[r²SCAN] orthorhombic La3Ni2Ag2Si4 (No. 71): interband ε2 (0.5 eV) = 53, interband ε2 (0.75 eV) = 36, interband ε2 (1 eV) = 23, interband ε2 (1.25 eV) = 19, interband ε2 (1.5 eV) = 13, interband ε2 (2 eV) = 12
[r²SCAN] rhombohedral Ga2Al3 (No. 166): interband ε2 (0.5 eV) = 138, interband ε2 (0.75 eV) = 92, interband ε2 (1 eV) = 39, interband ε2 (1.25 eV) = 44, interband ε2 (1.5 eV) = 48, interband ε2 (2 eV) = 19